DFT results

Q: What does PET-OMAD-S (machine-learned potential) give for Hf2ZrTiO8 (P-4m2) (+2.4% biaxial strain in the (001) plane)?
A: The strain energy per atom is 12.93 meV atom⁻¹ and the average in-plane stress (tensile positive) is 6.472 GPa.

Q: What does DFT-PBE give for Rb2LiVS4 (Fddd)?
A: The hole effective mass (harmonic mean over directions) is 2.086 m0.

Q: What does HSE06@PBE give for zinc-blende Sn0.5Si0.5 (-3% biaxial strain in the (111) plane)?
A: The calculated energy gap is 0.8 eV.

Task: estimate the DFT-PBE result for La2Mn3Al9 (Cmcm).
Answer: formation energy per atom -0.3 eV atom⁻¹

Task: estimate the SevenNet-l3i5 (machine-learned potential) result for MgGaCH (P4/mmm).
Answer: elastic stiffness constant C44 39.87 GPa

Q: What does MS2 give for CaHfRu4Ge4 (C2/m) (+2.4% shear strain between [001] and [010])?
A: The DOS within ~0.2 eV of E_F is 0.494 states/eV per atom.

Q: What does HSE03 give for HfSiC2 (P6_3mc)?
A: The calculated smallest direct gap is 1.576 eV.

Q: What does DFT-PBEsol give for Cd7Ge (P4/mmm)?
A: The DOS within ~0.2 eV of E_F is 0.389 states/eV per atom.

Task: estimate the r²SCAN+D3(BJ) result for ZrSnSe4 (P-3m1) (-2% biaxial strain in the (0001) plane).
Answer: cell length a 3.729 angstrom, lattice parameter c 12.53 angstrom, ρ_calc 5.785 g/cm3, mean NN distance 2.682 angstrom, minimum distance from Se to its nearest neighbors 2.678 angstrom and longest center-to-vertex distance in the Se coordination polyhedron 2.685 angstrom

Task: estimate the rVV10 result for PbRu2SnO6 (P4/mmm) (remark: doubtful).
Answer: electronic DOS g(E_F) 0.419 states/eV per atom and highest spin moment of any atom 1.196 μ_B

Task: estimate the HSE06@PBE result for K4ZnP2 (R-3m).
Answer: calculated smallest direct gap 1.618 eV

Task: estimate the DFT-PBEsol result for MgPb3 (Pm-3m) (remark: without LO-TO splitting).
Answer: highest Γ-point phonon frequency 121 cm^-1

Q: What does optB86b-vdW give for MgAl2SnO6 (R32) (at 8 GPa)?
A: The calculated energy gap is 1.8 eV.

Q: What does PW91 give for ordered Sn0.75Si0.25O2 (C2/m)?
A: The calculated smallest direct gap is 0.900 eV.

Q: What does PET-OMat-S (machine-learned potential) give for NbW2CN2 (P3m1) (at 8 GPa)?
A: The V/N is 12 A^3/atom.

Q: What does DFT-PBEsol give for chalcopyrite AgGaSe2?
A: The calculated smallest direct gap is 0.261 eV.
In experiments on AgGaSe2 (I-42d), the band gap is 1.8 eV (chalcopyrite, 298 K, direct).